Relaxed structures from a DFT study of these cases:
- C on O's site with added H near the interface of amorphous SiO2 on β-Ga2O3(-201)
- C on O's site near the interface of amorphous SiO2 on β-Ga2O3(-201)

They can include metastable forms and reference structures, such as a clean host or a free molecule. Learned potentials proposed many of the starting structures, and made any amorphous part.

A periodic cell (CGa60HO155Si33, charge +2, net moment 1 μB), relaxed in r2SCAN:
250
Lattice="10.5862 0 0 0.3246 10.5813 0 0 0 27.0751" pbc="T T T"
Ga 4.126 6.806 0.289
Ga 8.015 0.583 0.35
Ga 10.287 2.886 0.616
Ga 1.786 4.753 0.672
O 9.798 1.106 0.827
O 3.535 5.151 0.872
O 5.845 7.156 0.897
O 8.076 9.384 0.88
O 8.999 6.537 1.045
O 1.439 3.031 1.138
O 2.083 0.328 1.21
O 10.791 8.879 1.249
Ga 6.402 8.825 1.28
O 6.97 1.625 1.407
O 3.065 7.983 1.363
O 4.136 2.372 1.473
O 6.319 4.471 1.464
O 5.16 10.098 1.498
O 9.101 3.85 1.575
O 0.864 5.958 1.69
Ga 4.583 4.076 2.218
Ga 9.062 8.443 2.245
Ga 0.173 0.074 2.252
Ga 5.339 1.2 2.312
Ga 7.467 3.225 2.283
Ga 6.609 6.101 2.327
Ga 2.495 2.083 2.395
Ga 1.509 7.535 2.401
Ga 3.548 9.594 2.376
Ga 9.721 5.452 2.518
O 7.222 7.993 2.966
O 9.548 10.042 3.246
O 0.811 1.507 3.314
O 1.742 9.293 3.306
O 3.503 0.722 3.44
O 3.013 3.651 3.427
O 5.12 5.662 3.414
O 10.073 7.279 3.406
O 5.806 2.86 3.451
O 7.989 5.324 3.451
O 6.369 0.104 3.638
O 8.541 2.284 3.659
O 4.544 8.542 3.682
O 0.14 4.39 3.757
O 2.341 6.533 3.79
Ga 8.051 0.598 4.126
Ga 10.247 2.676 4.168
Ga 1.867 4.81 4.209
Ga 4.069 6.866 4.245
Ga 6.214 9.038 4.228
Ga 1.596 9.381 5.179
Ga 3.43 0.919 5.266
Ga 5.624 3.059 5.25
Ga 7.806 5.204 5.277
Ga 9.976 7.295 5.258
O 0.105 0.003 5.946
O 5.092 1.396 5.879
O 7.301 3.55 5.882
O 9.472 5.657 5.939
O 1.065 7.747 5.858
O 3.239 9.835 5.876
O 7.912 0.694 6.022
O 8.756 8.473 5.989
O 2.284 2.117 6.081
O 10.114 2.8 6.056
O 4.483 4.219 6.118
O 1.705 4.901 6.092
O 6.624 6.378 6.072
O 3.89 7.018 6.106
O 6.048 9.153 6.074
Ga 9.456 10.011 6.95
Ga 0.726 1.516 7.023
Ga 8.332 2.431 7.044
Ga 6.121 0.349 7.075
Ga 2.91 3.646 7.09
Ga 10.537 4.519 7.077
Ga 5.081 5.769 7.095
Ga 2.112 6.65 7.057
Ga 7.235 7.905 7.079
Ga 4.274 8.785 7.089
O 9.575 1.144 7.995
O 7.665 9.685 8.05
O 6.746 1.895 8.105
O 1.11 3.294 8.143
O 3.302 5.399 8.093
O 5.489 7.568 8.101
O 8.978 3.922 8.182
O 0.579 6.035 8.17
O 2.753 8.159 8.154
O 10.476 8.886 8.174
O 4.92 10.326 8.182
O 1.709 0.462 8.339
O 3.885 2.603 8.424
O 6.086 4.734 8.418
O 8.231 6.843 8.398
Ga 9.972 7.252 8.817
Ga 1.541 9.348 8.842
Ga 7.805 5.124 8.896
Ga 3.382 0.908 8.964
Ga 5.568 3.052 8.954
Ga 9.514 1.195 9.837
Ga 3.095 5.586 9.904
Ga 5.239 7.819 9.913
Ga 7.657 9.808 9.873
Ga 0.929 3.447 9.987
O 9.396 10.041 10.271
H 7.469 2.896 10.447
O 4.757 6.118 10.455
O 6.928 8.274 10.517
O 0.484 1.771 10.568
C 7.859 1.89 10.566
O 2.586 3.957 10.601
O 6.834 0.956 10.732
O 2.004 6.814 10.733
O 9.793 7.265 10.708
O 1.36 9.439 10.707
O 3.231 1.133 10.822
O 7.638 5.156 10.832
O 4.195 9.03 10.779
O 5.448 3.262 10.915
O 10.329 4.544 10.993
Ga 7.966 7.093 11.595
Ga 5.637 5.04 11.703
Ga 0.517 6.179 11.659
Ga 2.66 8.372 11.741
Ga 10.268 9.144 11.652
Ga 1.438 0.735 11.893
Ga 3.553 2.858 11.898
Ga 8.799 4.291 12.134
Ga 4.452 10.449 12.164
Ga 6.343 2.013 12.415
O 8.646 8.692 12.489
O 6.366 6.499 12.612
O 10.343 0.186 12.657
O 0.68 7.86 12.843
O 2.786 10.002 12.792
O 4.681 1.539 12.869
O 1.954 2.327 12.888
O 4.206 4.447 12.851
O 1.424 5.184 12.996
O 8.947 5.993 13.007
O 3.628 7.303 12.998
O 5.677 9.41 13.174
O 9.671 3.019 13.277
O 7.019 3.631 13.256
O 7.469 0.771 13.454
Ga 9.236 1.246 13.563
Ga 3.093 5.701 13.63
Ga 7.449 9.512 13.559
Ga 0.86 3.551 13.672
Ga 5.357 7.642 13.707
Si 8.389 6.625 14.476
Si 0.545 7.895 14.479
O 7.334 7.874 14.536
Si 6.983 3.902 14.929
O 0.854 9.405 14.939
O 1.629 6.854 15.064
O 9.742 7.298 15.079
O 7.786 5.288 15.201
O 0.693 4.184 15.383
O 4.801 7.227 15.382
O 9.339 0.573 15.496
O 5.484 3.993 15.523
O 7.667 2.578 15.582
O 3.107 5.148 15.637
Si 1.46 5.472 15.942
Si 0.551 10.47 16.101
O 1.205 1.152 16.287
Si 8.117 1.29 16.444
O 3.236 2.792 16.403
Si 4.149 4.111 16.426
O 6.929 0.284 16.847
Si 4.844 8.024 16.753
O 3.911 9.379 16.813
O 6.384 8.455 17.108
Si 2.154 2.018 17.322
O 0.896 5.889 17.359
O 0.433 9.607 17.43
O 8.964 1.684 17.731
O 4.433 4.582 17.942
O 4.241 7.144 17.986
Si 6.774 9.744 17.993
O 3.077 1.072 18.216
O 8.132 4.109 18.165
O 1.304 2.96 18.323
Si 3.824 10.113 18.277
O 9.121 6.413 18.695
Si 4.855 5.912 18.825
O 6.462 6.082 18.762
Si 10.739 6.261 18.759
O 5.385 10.108 18.794
Si 8.483 2.709 18.892
Si 0.971 9.225 18.933
O 8.016 9.486 18.995
Si 7.89 5.433 19.089
O 2.562 9.464 19.087
O 0.741 7.667 19.233
O 7.098 2.162 19.527
Si 0.648 3.451 19.747
O 0.542 5.063 19.75
O 10.541 10.103 19.842
O 9.746 2.816 19.878
O 4.301 5.914 20.336
Si 8.995 9.768 20.277
O 7.88 4.935 20.619
Si 6.918 1.538 21.032
O 1.468 3.045 21.044
O 8.058 0.41 21.104
O 5.444 0.91 21.204
O 9.116 8.518 21.293
O 3.295 10.301 21.704
Si 7.289 4.333 22.017
Si 4.391 5.596 21.952
O 7.314 2.713 22.058
Si 4.138 0.807 22.16
O 5.729 4.715 22.153
O 3.553 2.291 22.275
O 3.03 4.802 22.347
Si 2.349 3.338 22.371
O 0.893 8.788 22.524
Si 9.835 8.635 22.758
Si 2.167 9.78 22.818
O 4.527 6.885 22.924
O 8.27 4.903 23.152
O 1.196 0.582 23.318
O 9.273 9.986 23.472
O 4.647 0.422 23.64
O 9.338 7.322 23.563
O 1.43 3.109 23.71
O 3.086 9.182 24.001
Si 8.279 6.204 24.118
O 6.745 6.635 24.235
Si 0.894 1.731 24.388
Si 5.228 7.15 24.4
Si 4.422 9.877 24.644
O 9.898 1.6 24.712
O 5.511 8.718 24.759
Si 8.989 0.228 24.864
O 7.667 0.692 25.64
O 8.728 5.78 25.595
O 4.288 6.581 25.572
O 1.622 1.452 25.828
O 9.942 9.693 25.885
O 4.073 10.536 26.084
O 0.255 7.218 26.291
O 1.823 9.377 26.311
Si 2.252 0.188 26.645
O 0.147 4.622 26.697
Si 9.806 6.031 26.745
Si 0.391 8.773 26.666

A periodic cell (CGa60HO155Si33, charge +1), relaxed in r2SCAN:
250
Lattice="10.5862 0 0 0.3246 10.5813 0 0 0 27.0751" pbc="T T T"
Ga 4.112 6.818 0.292
Ga 7.999 0.59 0.351
Ga 10.269 2.892 0.623
Ga 1.77 4.759 0.674
O 9.785 1.11 0.817
O 3.522 5.157 0.853
O 5.833 7.166 0.891
O 8.058 9.389 0.872
O 8.982 6.547 1.039
O 1.428 3.031 1.118
O 2.07 0.328 1.203
O 10.777 8.886 1.242
Ga 6.387 8.834 1.299
O 6.947 1.636 1.391
O 3.048 7.993 1.358
O 4.12 2.374 1.461
O 6.3 4.474 1.451
O 5.142 10.105 1.494
O 9.077 3.865 1.558
O 0.842 5.976 1.671
Ga 4.567 4.079 2.211
Ga 9.046 8.45 2.242
Ga 0.159 0.077 2.252
Ga 5.322 1.206 2.314
Ga 7.448 3.232 2.281
Ga 6.592 6.103 2.32
Ga 2.48 2.087 2.388
Ga 1.494 7.54 2.405
Ga 3.535 9.598 2.385
Ga 9.701 5.463 2.521
O 7.21 7.998 2.963
O 9.531 10.048 3.235
O 0.795 1.516 3.296
O 1.727 9.3 3.302
O 3.488 0.726 3.434
O 5.785 2.863 3.442
O 2.994 3.661 3.402
O 7.967 5.324 3.44
O 5.1 5.668 3.397
O 10.056 7.288 3.4
O 6.365 0.098 3.62
O 8.533 2.279 3.631
O 0.135 4.386 3.724
O 4.543 8.539 3.671
O 2.336 6.529 3.771
Ga 8.04 0.602 4.133
Ga 10.232 2.681 4.164
Ga 1.854 4.812 4.209
Ga 4.058 6.868 4.25
Ga 6.206 9.042 4.242
Ga 5.595 3.063 5.249
Ga 1.571 9.39 5.184
Ga 3.407 0.92 5.267
Ga 7.776 5.218 5.275
Ga 9.945 7.318 5.261
O 7.279 3.551 5.848
O 1.048 7.747 5.832
O 0.073 0.014 5.926
O 5.076 1.39 5.854
O 9.455 5.665 5.896
O 3.227 9.827 5.855
O 7.892 0.708 6.016
O 2.256 2.126 6.05
O 10.093 2.81 6.036
O 6.592 6.399 6.05
O 8.723 8.501 5.977
O 4.443 4.233 6.084
O 1.682 4.905 6.078
O 3.867 7.025 6.101
O 6.028 9.167 6.078
Ga 0.701 1.526 7.012
Ga 8.301 2.442 7.04
Ga 9.425 10.034 6.969
Ga 6.091 0.359 7.089
Ga 2.884 3.65 7.084
Ga 10.506 4.529 7.064
Ga 5.05 5.775 7.09
Ga 2.085 6.652 7.057
Ga 7.207 7.927 7.09
Ga 4.246 8.79 7.103
O 9.56 1.165 7.986
O 6.7 1.904 8.083
O 1.091 3.294 8.117
O 8.935 3.96 8.118
O 3.271 5.403 8.09
O 0.546 6.047 8.131
O 5.47 7.575 8.1
O 2.721 8.16 8.139
O 10.461 8.888 8.145
O 7.643 9.722 8.077
O 4.887 10.33 8.17
O 1.701 0.449 8.293
O 3.865 2.594 8.387
O 6.053 4.724 8.365
O 8.215 6.858 8.351
Ga 9.95 7.261 8.804
Ga 1.516 9.353 8.838
Ga 7.758 5.152 8.865
Ga 3.354 0.912 8.961
Ga 5.536 3.058 8.976
Ga 9.552 1.235 9.849
H 7.663 2.78 9.806
Ga 3.076 5.593 9.917
Ga 5.266 7.819 9.931
Ga 7.658 9.913 9.926
Ga 0.969 3.421 9.974
O 9.421 10.079 10.244
O 4.749 6.118 10.441
O 0.589 1.716 10.519
O 6.945 8.325 10.511
C 8.056 2.192 10.627
O 2.614 3.935 10.58
O 9.783 7.265 10.672
O 1.353 9.406 10.69
O 3.26 1.109 10.811
O 7.61 5.202 10.763
O 1.94 6.754 10.77
O 4.171 8.997 10.777
O 7.02 1.105 10.873
O 5.411 3.268 10.882
O 10.311 4.469 10.92
Ga 7.975 7.035 11.578
Ga 10.26 9.137 11.628
Ga 5.645 5.013 11.678
Ga 0.386 6.119 11.694
Ga 2.623 8.328 11.735
Ga 8.703 3.825 11.772
Ga 1.447 0.731 11.917
Ga 3.577 2.835 11.888
Ga 4.447 10.409 12.156
Ga 6.368 1.943 12.445
O 8.642 8.691 12.449
O 10.347 0.165 12.648
O 6.35 6.475 12.589
O 4.196 4.432 12.838
O 0.677 7.855 12.832
O 2.776 9.975 12.783
O 4.681 1.5 12.858
O 1.959 2.323 12.887
O 8.976 5.976 12.923
O 1.378 5.15 12.987
O 3.614 7.283 12.997
O 5.676 9.379 13.169
O 9.658 2.961 13.3
O 6.938 3.564 13.268
O 7.477 0.717 13.562
Ga 9.245 1.199 13.592
Ga 3.057 5.671 13.572
Ga 7.455 9.464 13.559
Ga 0.811 3.525 13.665
Ga 5.358 7.606 13.693
Si 8.42 6.571 14.382
O 7.348 7.82 14.502
Si 0.542 7.872 14.463
Si 6.985 3.878 14.903
O 1.632 6.831 15.046
O 0.859 9.377 14.951
O 7.804 5.257 15.147
O 9.745 7.263 15.052
O 0.709 4.154 15.394
O 4.801 7.235 15.382
O 9.359 0.549 15.533
O 7.679 2.576 15.606
O 5.502 3.99 15.556
O 3.113 5.135 15.641
Si 1.469 5.453 15.928
Si 0.566 10.441 16.111
O 1.229 1.118 16.306
Si 8.123 1.281 16.444
O 3.255 2.777 16.425
Si 4.157 4.107 16.427
Si 4.852 8.028 16.746
O 3.922 9.386 16.823
O 6.931 0.285 16.864
O 6.392 8.454 17.11
Si 2.166 2.002 17.33
O 0.908 5.888 17.349
O 0.45 9.579 17.444
O 8.96 1.667 17.748
O 4.425 4.583 17.952
O 4.251 7.153 17.988
Si 6.78 9.741 17.995
O 3.079 1.064 18.248
O 8.141 4.109 18.169
O 1.302 2.94 18.328
Si 3.835 10.106 18.29
Si 10.748 6.253 18.744
O 9.129 6.415 18.695
Si 4.857 5.913 18.817
O 6.466 6.079 18.766
O 5.396 10.099 18.811
Si 8.481 2.705 18.891
Si 0.988 9.204 18.942
O 8.023 9.479 19.001
Si 7.896 5.434 19.084
O 2.579 9.445 19.103
O 0.753 7.648 19.25
O 7.09 2.176 19.536
Si 0.642 3.441 19.741
O 0.541 5.052 19.739
O 9.74 2.811 19.886
O 10.558 10.087 19.852
O 4.306 5.921 20.333
Si 9.006 9.768 20.273
O 7.886 4.942 20.62
Si 6.929 1.54 21.035
O 1.458 3.045 21.047
O 8.077 0.421 21.095
O 5.462 0.898 21.224
O 9.111 8.523 21.3
O 3.302 10.301 21.705
Si 4.394 5.599 21.943
Si 7.293 4.337 22.013
O 7.319 2.717 22.064
Si 4.141 0.812 22.159
O 3.56 2.298 22.247
O 5.732 4.718 22.152
O 3.033 4.805 22.341
Si 2.351 3.341 22.36
O 0.891 8.79 22.528
Si 9.832 8.642 22.761
Si 2.167 9.783 22.814
O 4.525 6.886 22.918
O 8.271 4.909 23.152
O 1.194 0.588 23.302
O 9.273 9.997 23.471
O 9.332 7.331 23.569
O 4.623 0.45 23.654
O 1.444 3.109 23.708
O 3.083 9.186 23.999
Si 8.274 6.208 24.12
O 6.739 6.635 24.233
Si 0.902 1.731 24.383
Si 5.225 7.16 24.392
Si 4.418 9.882 24.642
O 9.906 1.605 24.709
O 5.519 8.732 24.724
Si 8.989 0.238 24.864
O 7.667 0.708 25.634
O 8.719 5.784 25.596
O 4.282 6.611 25.569
O 1.638 1.444 25.813
O 9.934 9.697 25.88
O 4.073 10.515 26.092
O 0.24 7.225 26.282
O 1.811 9.377 26.301
Si 2.249 0.18 26.645
O 10.722 4.628 26.691
Si 9.797 6.036 26.749
Si 0.38 8.777 26.665

A periodic cell (CGa60HO155Si33, charge -1), relaxed in r2SCAN:
250
Lattice="10.5862 0 0 0.3246 10.5813 0 0 0 27.0751" pbc="T T T"
Ga 4.063 6.874 0.337
Ga 7.965 0.624 0.353
Ga 10.238 2.92 0.646
Ga 1.734 4.792 0.697
O 9.754 1.136 0.818
O 3.484 5.194 0.856
O 5.796 7.213 0.906
O 8.017 9.428 0.882
O 1.404 3.052 1.112
O 8.942 6.577 1.053
O 2.041 0.359 1.212
Ga 6.346 8.879 1.331
O 10.732 8.919 1.254
O 6.909 1.677 1.385
O 6.268 4.508 1.448
O 2.992 8.038 1.39
O 4.088 2.41 1.47
O 5.099 10.148 1.512
O 9.037 3.899 1.557
O 0.797 6.016 1.673
Ga 4.533 4.117 2.216
Ga 0.12 0.111 2.274
Ga 5.29 1.245 2.334
Ga 7.415 3.266 2.296
Ga 6.56 6.136 2.322
Ga 9.005 8.49 2.261
Ga 2.447 2.124 2.406
Ga 1.431 7.582 2.441
Ga 3.491 9.646 2.423
Ga 9.662 5.493 2.542
O 7.18 8.03 2.969
O 9.492 10.087 3.249
O 0.755 1.558 3.302
O 1.67 9.353 3.325
O 5.757 2.905 3.443
O 2.952 3.707 3.396
O 7.926 5.343 3.44
O 5.05 5.71 3.374
O 10.021 7.323 3.406
O 3.454 0.776 3.455
O 6.345 0.125 3.615
O 8.509 2.3 3.632
O 10.694 4.398 3.712
O 4.52 8.566 3.654
O 2.294 6.555 3.768
Ga 8.007 0.634 4.177
Ga 10.197 2.708 4.212
Ga 1.813 4.844 4.232
Ga 4.015 6.906 4.249
Ga 6.175 9.073 4.256
Ga 1.488 9.476 5.227
Ga 3.359 0.979 5.305
Ga 5.556 3.12 5.255
Ga 7.735 5.264 5.289
Ga 9.89 7.378 5.281
O 5.05 1.446 5.847
O 7.245 3.59 5.848
O 0.995 7.808 5.823
O 3.174 9.871 5.824
O 9.43 5.695 5.861
O 8.674 8.582 5.942
O 10.581 0.098 5.988
O 7.841 0.772 6.044
O 2.185 2.188 6.041
O 4.385 4.302 6.042
O 6.535 6.476 5.971
O 10.037 2.858 6.07
O 1.627 4.96 6.085
O 3.8 7.076 6.084
O 5.969 9.211 6.067
Ga 9.34 10.107 7.048
Ga 6.05 0.412 7.115
Ga 0.631 1.609 7.101
Ga 8.257 2.503 7.1
Ga 2.829 3.71 7.081
Ga 10.451 4.595 7.106
Ga 5 5.85 7.057
Ga 2.031 6.714 7.074
Ga 7.158 7.983 7.071
Ga 4.187 8.843 7.111
O 7.581 9.727 8.049
O 9.451 1.263 8.113
O 6.692 1.949 8.141
O 1.044 3.351 8.136
O 8.882 4.029 8.134
O 3.23 5.452 8.087
O 0.493 6.129 8.117
O 5.407 7.587 8.067
O 2.641 8.236 8.102
O 4.809 10.399 8.076
O 8.225 6.876 8.226
O 10.395 8.969 8.173
O 1.679 0.516 8.276
O 3.848 2.649 8.315
O 6.046 4.797 8.261
Ga 9.897 7.334 8.825
Ga 1.462 9.441 8.834
Ga 5.505 3.16 8.891
Ga 7.713 5.235 8.873
Ga 3.345 0.977 8.955
Ga 3.083 5.537 9.938
Ga 5.248 7.68 9.942
Ga 7.453 9.815 9.937
Ga 9.27 1.381 10.034
Ga 0.903 3.41 10.024
O 6.982 8.093 10.338
O 9.203 10.168 10.309
O 0.46 1.722 10.535
O 4.761 5.996 10.475
O 2.579 3.896 10.575
O 5.923 0.322 10.738
O 7.557 5.316 10.729
O 9.772 7.351 10.678
O 4.181 8.948 10.651
O 1.295 9.416 10.668
O 3.174 1.171 10.759
O 5.412 3.346 10.751
O 10.279 4.587 10.836
O 1.99 6.732 10.809
C 8.265 2.253 11.473
Ga 7.907 7.115 11.639
Ga 10.191 9.195 11.633
Ga 6.378 1.931 11.669
Ga 0.37 6.172 11.652
Ga 2.662 8.431 11.663
Ga 8.63 4.136 11.785
Ga 1.462 0.714 11.891
Ga 3.58 2.809 11.91
Ga 5.678 4.99 11.889
Ga 4.706 10.462 11.959
O 8.57 8.731 12.465
O 6.29 6.611 12.587
O 10.383 0.131 12.684
O 4.862 1.628 12.704
O 2.958 10.043 12.65
O 4.073 4.478 12.842
O 0.718 7.835 12.819
O 2.004 2.287 12.889
O 1.251 5.08 12.944
O 8.954 5.941 12.895
O 3.598 7.384 12.942
Ga 9.006 1.304 13.021
O 6.804 3.962 13.233
Ga 2.895 5.791 13.284
O 5.756 9.42 13.255
Ga 5.295 7.694 13.703
Ga 1.021 3.459 13.832
Ga 7.523 9.419 13.808
O 9.863 2.825 13.881
O 7.765 0.511 14.248
Si 8.526 6.523 14.442
Si 0.712 7.794 14.455
O 7.473 7.746 14.614
H 9.445 3.048 14.732
Si 6.962 3.957 14.864
O 1.83 6.661 14.933
O 9.921 7.153 15.014
O 1.114 9.236 15.014
O 7.967 5.216 15.221
O 7.707 2.617 15.413
O 4.812 7.231 15.375
O 1.027 4.105 15.523
O 5.564 4.111 15.681
O 9.571 0.34 15.77
Si 8.098 1.088 16.026
Si 1.663 5.461 16.08
Si 0.749 10.343 16.149
O 1.464 1.016 16.299
O 3.229 5.214 16.318
O 3.498 2.703 16.575
O 6.904 0.138 16.684
Si 4.318 4.088 16.7
Si 4.915 7.938 16.782
O 3.997 9.3 16.908
O 6.458 8.32 17.159
O 0.794 6.073 17.274
Si 2.328 1.907 17.356
O 8.66 1.715 17.486
O 0.795 9.455 17.492
Si 6.881 9.69 17.905
O 4.337 7.029 18.01
O 8.035 4.197 18.187
O 4.762 4.438 18.233
O 1.417 2.857 18.309
O 3.142 0.96 18.365
Si 3.958 10.018 18.373
Si 8.361 2.688 18.685
Si 10.777 6.267 18.76
O 9.165 6.444 18.82
O 5.541 10.049 18.817
O 8.168 9.486 18.89
Si 4.964 5.893 18.953
Si 1.171 9.121 19.016
O 6.54 6.22 19.08
Si 7.94 5.457 19.2
O 2.768 9.309 19.256
O 0.857 7.583 19.386
O 7.039 2.197 19.52
O 9.701 2.739 19.623
Si 0.607 3.356 19.629
O 0.581 4.97 19.617
O 10.686 10.041 19.854
Si 9.101 9.773 20.189
O 4.266 5.968 20.409
O 8.005 4.882 20.714
O 8.142 0.428 21
Si 6.955 1.514 20.987
O 1.308 3.012 21.036
O 5.507 0.828 21.276
O 9.128 8.544 21.259
O 3.315 10.235 21.737
Si 7.303 4.279 22.043
Si 4.375 5.556 21.975
Si 4.138 0.784 22.137
O 3.504 2.25 22.089
O 7.315 2.659 22.077
O 5.738 4.692 22.145
Si 2.295 3.288 22.282
O 3.014 4.736 22.329
O 0.87 8.754 22.561
Si 9.799 8.632 22.735
Si 2.153 9.745 22.823
O 4.474 6.824 22.981
O 8.213 4.848 23.246
O 1.171 0.553 23.288
O 9.269 7.314 23.528
O 9.237 9.98 23.469
O 4.527 0.517 23.687
O 1.449 3.063 23.676
O 3.05 9.172 24.036
Si 8.233 6.198 24.135
O 6.702 6.633 24.273
Si 0.895 1.703 24.363
Si 5.194 7.176 24.416
Si 4.385 9.896 24.645
O 9.897 1.588 24.695
O 5.508 8.763 24.662
Si 8.962 0.235 24.855
O 7.649 0.726 25.629
O 8.694 5.824 25.62
O 4.248 6.691 25.617
O 1.635 1.434 25.796
O 9.897 9.702 25.885
O 4.055 10.489 26.118
O 10.802 7.245 26.3
O 1.777 9.392 26.322
Si 2.231 0.186 26.659
O 10.691 4.654 26.705
Si 0.345 8.797 26.682
Si 9.769 6.062 26.774
